Ac2AsSe (#227) | DFT-r2SCAN | bulk modulus 65 GPa
ReB3 (#164), H_i defect | DFT-r2SCAN | binding energy of one added H atom -1.40 eV | volume that one added H atom takes up 3.0 Å³ | change of the cell's net moment with one H atom added 0.00 μB
Nd2SmPa3O12 (#70) | DFT-HSE06 (remark: 4f levels left out) | calculated band gap 4.4 eV
InVI3 (Cmcm) | a learned potential, on a structure that the potential relaxed and DFT didn't | volume by a learned potential, on a structure that it relaxed and DFT didn't 32.88 Å³ per atom | formation energy by a learned potential, on a structure that it relaxed and DFT didn't -0.624 eV per atom | energy above rivals by a learned potential, on a structure that it relaxed and DFT didn't 34 meV per atom